Computed values

free-standing (011) slab of antipolar orthorhombic (Pbca) Hf₀.₅Zr₀.₅O₂ with 8 cation layers, 10.0 x 5.2 x 5.1 Å reference cell for hkl, interleaved Hf and Zr planes, top and bottom surfaces each with 6 H₂O adsorbed per 73 Å² cell by r2SCAN+rVV10 (remark: not checked against measurements; some molecules are loosely bound and turn easily; sensitive to the arrangement of H) -> layer-averaged bond length for cation layer 7 (layer 1 at the face with the higher vacuum level) 2.142 Å, layer-averaged bond length for cation layer 8 (layer 1 at the face with the higher vacuum level) 2.135 Å
alpha-cristobalite SiO₂ (101) surface carrying 4.9 × 10¹⁴ single silanols/cm², band of the Hf-O stretch of OH bonded to Hf (mixed with the bend of OH bonded to Hf; the 3rd highest in wavenumber of 3 such; 2 modes per cell) at the reacting site before the step Hf-O-H* + SiCl4 → Hf-O-SiCl3* + HCl (earlier: HfCl4 binds at O-H and loses Cl as HCl, then H2O replaces the grafted group's Cl with OH, releasing HCl (three times)), 1.6 nm² surface cell by r2SCAN+rVV10 (remark: not checked against measurements) -> per-cell infrared absorption intensity for light polarized normal to the surface 14 km/mol
the aqueous cleavage of the Si-N bond of Si(OH)3-NHSiH3 (a cluster model of silicon nitride) by OH⁻, 1 further explicit water, etchant at 1 mol/L, associative path by ωB97M-V/C-PCM//B3LYP-D4 (remark: this method missed its lab check; in ωB97M-V/SMD it lies below a neighboring minimum, so is no barrier from that side; with so few waters the separated reactants lie too high, so the etchant seems too reactive) -> G(TS3, Si-N breaking + H transfer) − G(separated reactants) at 25 °C 10.5 kJ/mol
amorphous In-Zn-O with In:Zn = 5:1, In atom (neighbours O at 2.07, 2.11, 2.12, 2.12 and 2.17 Å; nearest metal In at 3.17 Å; 1.98 Å from the defect) at an O vacancy (charge +2; the missing O was bonded to 4 In; nearest metals In at 2.0 Å, In at 2.5 Å, In at 2.9 Å, In at 3.0 Å and Zn at 3.2 Å) by LAK on r2SCAN geometries (remark: such values missed their lab check, which had only other elements; a learned potential made the glass; includes a lasting rearrangement of the glass) -> ¹¹⁵In quadrupolar coupling constant C_Q 201 MHz, EFG asymmetry parameter η 0.46
gas-phase dissociative ionization Nb(tBu)F₄ + e⁻ → NbF₄⁺ + tBu + 2 e⁻ by r2SCAN-D4//ωB97X-D3(BJ) (remark: not checked against measurements) -> thermochemical onset at 0 K 9.96 eV
Al substituting for Ti at the coincidence interface of C54 TiSi2(001) with Si-terminated 3C-SiC(111), one solute atom per 0.59 nm², matched at 3:7 surface cells, rotated by 10.7°, SiC strained by 1.6% and 1%, with a the shortest axis and c the longest by DFT (r2SCAN) (remark: not checked against measurements; an idealized interface, with no sites tried inside the SiC; includes a transfer of charge that parted faces wouldn't have) -> free-surface segregation energy E_seg^FS (solute on the SiC fracture surface, referenced to a substitutional site in bulk TiSi₂, negative if bound) -2.60 eV
O-doped Si₃Ge (P-4m2, 2.08% of Si sites substituted, 7.5×10²⁰ cm⁻³), ordered-alloy crystal, periodically repeated neutral dopant, C2v site next to 2 Si and 2 Ge, fixed undoped r2SCAN cell, no spin–orbit coupling by DFT (r2SCAN) (remark: not checked against measurements) -> computed Eg (undoped host) 0.553 eV, computed E_LUMO − E_HOMO of the doped cell over the sampled k-points 0.265 eV
wurtzite GaN (P63mc), In on Ga's site next to a vacancy of Ga, charge -1, spin 1, about Cs symmetry, nucleus: Ga with 4 N at 1.85 to 1.98 Å, 3.3 Å from the atom with the most spin, mean of 2 alike by r2SCAN on HSE06 geometries (remark: the isotropic part lacks core polarization; in a test radical the isotropic part was over 25% off the all-electron value) -> ⁶⁹Ga isotropic hyperfine coupling -11.5 MHz, b(⁶⁹Ga) (axial hf term, A∥ = a + 2b) 0.43 MHz
zircon-type HfSiO₄, Y–Y defect pair (YHf–YHf), charge 0, spin 1, about C2h symmetry, nucleus: O with 1 Si at 1.61 Å, 1 Y at 2.20 Å and 1 Hf at 2.23 Å, 2.91 Å from the atom with the most spin, mean of 4 alike by PBEsol on HSE06 geometries (remark: the sign means little, as η is near 1) -> ¹⁷O quadrupole coupling constant 2.02 MHz
amorphous In-Zn oxide (In:Zn = 2:1), Zn atom (bonded to 4 O; 3.92 Å from the defect) at an O vacancy holding one H (charge -1; as H on metal; the missing O was bonded to 2 In and 1 Zn; nearest metals In at 1.4 Å, In at 2.0 Å, Zn at 3.1 Å, Zn at 3.2 Å and In at 3.7 Å) by HSE06 on r2SCAN geometries (remark: such values missed their lab check; a learned potential made the glass; metals trap two of the electrons, and in HSE06 such forms are almost never as stable as charge +1; includes a lasting rearrangement of the glass) -> nuclear quadrupole coupling constant C_Q of ⁶⁷Zn -20.2 MHz
HfO2 (Pca21), C on O's site next to interstitial H, charge 0, spin 1/2, on the O site with 3 Hf at a mean 2.10 Å, about C1 symmetry, nucleus: O with 4 Hf at 2.14 to 2.28 Å and 1 H at 2.34 Å, 2.73 Å from the atom with the most spin by DD-PBE0 on HSE06 geometries (remark: this charge is never the stable one; the electron may be partly the host's own) -> isotropic ¹⁷O hyperfine constant A_iso -8.03 MHz, A_dip(¹⁷O) (A∥ = A_iso + 2A_dip) -3.40 MHz, ¹⁷O quadrupole coupling constant -1.43 MHz, site spin magnetisation (Voronoi-cell integration) 0.020 electrons
Si-centred dangling bond with three O neighbours near the interface between nitrided SiO₂ and Si₀.₇₅Ge₀.₂₅(110) strained to Si, 6.1 Å into the amorphous SiO2 from interface 1, total charge 0, reaction: Si• + H2O → Si-OH + H by r2SCAN+rVV10 (remark: one path at one site in one model; the bonds that change differ from those named; only one step of a longer route, starting from an intermediate; the products have a lower arrangement; not checked against measurements) -> ETS − EFS 0.71 eV